Compound & Space group & Theory & Onset of direct absorption at 1 per μm [eV] & Computed onset above band gap [eV] & Onset of direct absorption at 10 per μm [eV] & Direct absorption at 589 nm [per μm] & Efficiency of an ideal solar cell 0.5 μm thick by direct absorption [%] \\
\hline
Ag₃CrO₈P₂ & C2/m & r²SCAN+U shifted to the HSE06 gap & 4.00 & 0.66 & 4.65 & 0.00 & 0.1 \\
Cs₂F₁₀H₄Pd & P2₁/c & r²SCAN shifted to the HSE06 gap & 4.73 & 0.32 & 5.96 & 0.00 & 0.0 \\
CoSn(BO3)2 & R-3 & r²SCAN+U shifted to the HSE06 gap & 4.96 & 0.49 & 5.85 & 0.00 & 0.0 \\
C10H17NO6 & P21 & r²SCAN+rVV10 shifted to the HSE06 gap & 6.34 & 0.05 & 6.35 & 0.00 & 0.0 \\
C₆H₃₄B₂₀N₂O₂ & P-1 & r²SCAN+rVV10 shifted to the HSE06 gap & 4.07 & 0.17 & 4.35 & 0.00 & 0.0 \\
BaCaO₇Pa₂ & I-4m2 & r²SCAN shifted to the HSE06 gap & 5.48 & 0.43 & 5.81 & 0.00 & 0.0 \\
BS₆Y₃ & Cmc2₁ & r²SCAN shifted to the HSE06 gap & 3.12 & 0.24 & 3.53 & 0.00 & 3.6 \\
CsNaU2O7 & P4/mmm & r²SCAN shifted to the HSE06 gap + spin-orbit coupling & 3.69 & 0.67 & 4.20 & 0.00 & 0.7 \\
F₉O₆Y₇ & C2 & r²SCAN shifted to the HSE06 gap & 7.09 & 0.49 & 7.62 & 0.00 & 0.0 \\
H₅O₈P₂Tl & C2/c & r²SCAN shifted to the HSE06 gap + spin-orbit coupling & 6.19 & 0.00 & 6.34 & 0.00 & 0.0 \\
BiBr₆PbRb & P-31c & r²SCAN shifted to the HSE06 gap + spin-orbit coupling & 3.05 & 0.10 & 3.25 & 0.00 & 4.1 \\
BeMnO₆Si₂ & C2/c & r²SCAN+U shifted to the HSE06 gap & 6.56 & 1.48 & 7.63 & 0.00 & 0.0 \\
C₉H₂₀Cl₄N₄O₂Si & P2₁ & r²SCAN+rVV10 shifted to the HSE06 gap & 5.30 & 0.22 & 6.98 & 0.00 & 0.0 \\
B₆CdO₁₈Pb₈ & R-3 & r²SCAN shifted to the HSE06 gap & 4.13 & 0.10 & 4.62 & 0.00 & 0.0 \\
Bi₂O₅Ti & C2/c & r²SCAN shifted to the HSE06 gap + spin-orbit coupling & 3.66 & 0.04 & 3.92 & 0.00 & 0.6 \\
F₃O₃TeTl₃ & R3m & r²SCAN shifted to the HSE06 gap & 4.09 & 0.11 & 4.22 & 0.00 & 0.0 \\